According to PBEsol ΔSCF on r²SCAN+rVV10 geometries, a C atom (bonded to 3 H, and to Si of the surface) of intact adsorbed GaMe3 on bare β-Si3N4(10-10) (coverage 0.76 per nm²) (remark: its lab check passed, but had no case like this; partly dissociated, with a bond stretched by over 18%; at best metastable, as a reacted form is lower; less sure, as electrons probably drifted into a level that the hole pulls down) has a C 1s BE (vs. E_vac of the adsorbate-free surface, one-point calibration to experiment) of 291.53 eV.

According to r²SCAN ΔSCF on r²SCAN+rVV10 geometries, a C atom (in C12H30N4W; bonded to N and 3 C; C-N 1.51 Å, C-C 1.53 to 1.54 Å) of reacted W(NtBu)2(NMe2)2 (turned into C12H31N4OW (with OH from the slab, on Hf and O)) on HfO₂(-111) (monoclinic, hydroxylated, 2.3 terminal OH nm⁻² + 2.3 bridging OH nm⁻²) (adsorbed at an areal density of 0.57/nm²) (remark: its lab check passed, but had no case like this; other products may be lower) has a C 1s BE (vs. E_vac of the adsorbate-free surface, one-point calibration to experiment) of 290.56 eV.